ordered Mg0.25Hg0.75Te (11-20) surface in R3m, 4.6-Å-thick slab / r²SCAN / average nearest-neighbor distance ⟨d_NN⟩: 2.748 angstrom / separation of the film's two opposite outermost atomic planes: 2.849 angstrom / minimum interatomic distance: 2.722 angstrom
PdCuSn (001) surface in I4/mmm, 6.8-Å-thick slab / r²SCAN / average nearest-neighbor distance ⟨d_NN⟩: 2.675 angstrom / separation of the film's two opposite outermost atomic planes: 4.199 angstrom / minimum interatomic distance: 2.642 angstrom
FeCo4Al3 in P4/mmm, (110) surface, 10.0 Å film / PBEsol / average nearest-neighbor distance ⟨d_NN⟩: 2.399 angstrom / separation of the film's two opposite outermost atomic planes: 8.238 angstrom / minimum interatomic distance: 2.316 angstrom
ordered HfS1.5Se0.5 in P21/m, 2D sheet, 2 layers thick / HSE06+D3 / average nearest-neighbor distance ⟨d_NN⟩: 2.553 angstrom / thickness between the outermost atoms: 9.172 angstrom / avg. interlayer spacing: 6.264 angstrom
HfTiTa2Ge2 (100) surface in I4mm, 5.7-Å-thick slab / r²SCAN / average nearest-neighbor distance ⟨d_NN⟩: 2.692 angstrom / separation of the film's two opposite outermost atomic planes: 3.954 angstrom / minimum interatomic distance: 2.551 angstrom
Hf2ZrO (110) surface in Pnna, 9.4-Å-thick slab / r²SCAN / average nearest-neighbor distance ⟨d_NN⟩: 2.217 angstrom / separation of the film's two opposite outermost atomic planes: 7.889 angstrom / minimum interatomic distance: 2.113 angstrom
CoPdNi3 in Cm, (010) surface, 6.4 Å film / r²SCAN / average nearest-neighbor distance ⟨d_NN⟩: 2.390 angstrom / separation of the film's two opposite outermost atomic planes: 5.310 angstrom / minimum interatomic distance: 2.344 angstrom
MnFe3Ni (100) surface in I4mm, 9.7-Å-thick slab / r²SCAN / average nearest-neighbor distance ⟨d_NN⟩: 2.430 angstrom / separation of the film's two opposite outermost atomic planes: 8.762 angstrom / minimum interatomic distance: 2.329 angstrom
Nb2WSi2 (100) surface in P4/mbm, 13.1-Å-thick slab / r²SCAN / average nearest-neighbor distance ⟨d_NN⟩: 2.513 angstrom / separation of the film's two opposite outermost atomic planes: 11.84 angstrom / minimum interatomic distance: 2.411 angstrom
NiAs-type TiSe (11-20) surface, 5.0-Å-thick slab / r²SCAN / average nearest-neighbor distance ⟨d_NN⟩: 2.493 angstrom / separation of the film's two opposite outermost atomic planes: 3.807 angstrom / minimum interatomic distance: 2.441 angstrom
ZrNi2Si, (10-10) film, about 10 Å thick (on the ordered crystal's own axes), with Ru for the outermost Ni / PBEsol / average nearest-neighbor distance ⟨d_NN⟩: 2.417 angstrom / thickness between the outermost atoms: 9.144 angstrom / nearest-neighbour distance from a substitution site to the rest of the slab: 2.363 angstrom
Fe3Co2Pt (10-10) surface in P-3m1, 10.5-Å-thick slab / PBEsol / average nearest-neighbor distance ⟨d_NN⟩: 2.372 angstrom / separation of the film's two opposite outermost atomic planes: 9.008 angstrom / minimum interatomic distance: 2.244 angstrom
CeAgCd2 (110) surface in Fm-3m, 5.0-Å-thick slab / PBEsol / average nearest-neighbor distance ⟨d_NN⟩: 3.035 angstrom / separation of the film's two opposite outermost atomic planes: 3.167 angstrom / minimum interatomic distance: 3.024 angstrom
MgZrRh (100) surface in P4/nmm, 6.5-Å-thick slab / r²SCAN / average nearest-neighbor distance ⟨d_NN⟩: 2.593 angstrom / separation of the film's two opposite outermost atomic planes: 6.203 angstrom / minimum interatomic distance: 2.444 angstrom
CaAuZn2, (010) surface slab, about 10 Å thick, orientation given in the ordered crystal's axes, with strontium in place of the outermost calcium / PBEsol / average nearest-neighbor distance ⟨d_NN⟩: 2.671 angstrom / thickness between the outermost atoms: 8.695 angstrom / nearest-neighbour distance from a substitution site to the rest of the slab: 3.135 angstrom
PbTe2 (001) surface in Pnnm, 7.1-Å-thick slab / r²SCAN / average nearest-neighbor distance ⟨d_NN⟩: 2.908 angstrom / separation of the film's two opposite outermost atomic planes: 4.722 angstrom / minimum interatomic distance: 2.732 angstrom
Ti3C2O in C2/m, (010) surface, 13.6 Å film / r²SCAN / average nearest-neighbor distance ⟨d_NN⟩: 2.079 angstrom / separation of the film's two opposite outermost atomic planes: 12.21 angstrom / minimum interatomic distance: 2.016 angstrom
CaRhNiSi2 (100) surface in I-4m2, 7.9-Å-thick slab / r²SCAN / average nearest-neighbor distance ⟨d_NN⟩: 2.432 angstrom / separation of the film's two opposite outermost atomic planes: 6.279 angstrom / minimum interatomic distance: 2.254 angstrom
ZrPdNiSn (110) surface in F-43m, 4.5-Å-thick slab / r²SCAN / average nearest-neighbor distance ⟨d_NN⟩: 2.583 angstrom / separation of the film's two opposite outermost atomic planes: 2.538 angstrom / minimum interatomic distance: 2.524 angstrom
PdNi2Ge2 in Pm, (010) surface, 9.2 Å film / r²SCAN / average nearest-neighbor distance ⟨d_NN⟩: 2.374 angstrom / separation of the film's two opposite outermost atomic planes: 7.724 angstrom / minimum interatomic distance: 2.326 angstrom
Hf5AlPb2, (101) surface slab, thickness ~7 Å, Bi replacing the outermost Pb atoms / PBEsol / average nearest-neighbor distance ⟨d_NN⟩: 2.858 angstrom / thickness between the outermost atoms: 6.181 angstrom / nearest-neighbour distance from a substitution site to the rest of the slab: 2.970 angstrom
HfTaS2Se2 in P2/m, 2D sheet, thickness 1 layer / r2SCAN+D3(BJ) / average nearest-neighbor distance ⟨d_NN⟩: 2.526 angstrom / thickness between the outermost atoms: 3.281 angstrom / cell length a: 3.543 angstrom / cell parameter along the b axis: 6.162 angstrom
Pt6Ni2Al, (001) film, about 8 Å thick (on the ordered crystal's own axes), with Ir for the outermost Pt / PBEsol / average nearest-neighbor distance ⟨d_NN⟩: 2.483 angstrom / thickness between the outermost atoms: 6.203 angstrom / nearest-neighbour distance from a substitution site to the rest of the slab: 2.435 angstrom
ZrSiTe in P4/nmm, 2D sheet, 2 layers thick / r2SCAN+D3(BJ) / average nearest-neighbor distance ⟨d_NN⟩: 2.777 angstrom / thickness between the outermost atoms: 16.89 angstrom / avg. interlayer spacing: 9.864 angstrom
Ag2AlBO4 in I-4, (100) surface, 9.6 Å film / r²SCAN / average nearest-neighbor distance ⟨d_NN⟩: 1.694 angstrom / separation of the film's two opposite outermost atomic planes: 9.318 angstrom / minimum interatomic distance: 1.432 angstrom
TiVC (100) surface in I-4m2, 6.2-Å-thick slab / r²SCAN / average nearest-neighbor distance ⟨d_NN⟩: 2.000 angstrom / separation of the film's two opposite outermost atomic planes: 4.398 angstrom / minimum interatomic distance: 1.873 angstrom
SrIrZnSn (11-20) surface in R3m, 6.6-Å-thick slab / r²SCAN / average nearest-neighbor distance ⟨d_NN⟩: 2.695 angstrom / separation of the film's two opposite outermost atomic planes: 4.835 angstrom / minimum interatomic distance: 2.490 angstrom
In3GaPSb3 (010) surface in Cm, 4.4-Å-thick slab / r²SCAN / average nearest-neighbor distance ⟨d_NN⟩: 2.564 angstrom / separation of the film's two opposite outermost atomic planes: 3.481 angstrom / minimum interatomic distance: 2.324 angstrom
AgCuIn2Se4 (100) surface in I-42m, 11.8-Å-thick slab / r²SCAN / average nearest-neighbor distance ⟨d_NN⟩: 2.465 angstrom / separation of the film's two opposite outermost atomic planes: 12.47 angstrom / minimum interatomic distance: 2.340 angstrom
Ba2CaTeO6 in Fm-3m, (110) surface, 11.8 Å film / HSE06 / average nearest-neighbor distance ⟨d_NN⟩: 2.114 angstrom / separation of the film's two opposite outermost atomic planes: 11.20 angstrom / minimum interatomic distance: 1.864 angstrom
YScAsTe (11-20) surface in R3m, 4.0-Å-thick slab / r²SCAN / average nearest-neighbor distance ⟨d_NN⟩: 2.665 angstrom / separation of the film's two opposite outermost atomic planes: 3.156 angstrom / minimum interatomic distance: 2.545 angstrom
ordered Mg0.2Cd0.8O (100) surface in I-4, 3.9-Å-thick slab / PBEsol / average nearest-neighbor distance ⟨d_NN⟩: 2.021 angstrom / separation of the film's two opposite outermost atomic planes: 2.222 angstrom / minimum interatomic distance: 1.939 angstrom